Compound & Symmetry & Functional & Mean Mo–neighbor distance (12 nearest neighbors) [angstrom] \\
\hline
NbMoB4 & Immm & DFT-PBEsol & 2.408 \\